Compound & Symmetry & Theory & Re(ε) at 633 nm & Optical dielectric constant (imaginary part, 633 nm) \\
\hline
tetragonal AgPd4Ca2As3 & P-4m2, #115 & r2SCAN meta-GGA & -5.0 & 13 \\